Simulation summary

α-cristobalite SiO₂(101) surface with 4.9 single silanol groups per nm², band of the O-H stretch of weakly hydrogen-bonded OH bonded to Si (one mode per cell) at the reacting site after the step Ga-O-H* + HfCl4 → Ga-O-HfCl3* + HCl (earlier: GaMe3 binds at O-H and loses Me as CH4, then H2O replaces the grafted group's Me with OH, releasing CH4 (twice)), in-plane cell area of 1.6 nm² / r2SCAN+rVV10 (remark: such values missed their lab check in r2SCAN+rVV10; the product may have lower forms) / harmonic frequency 3742 cm-1 / ω_harm (D in place of H) 2725 cm-1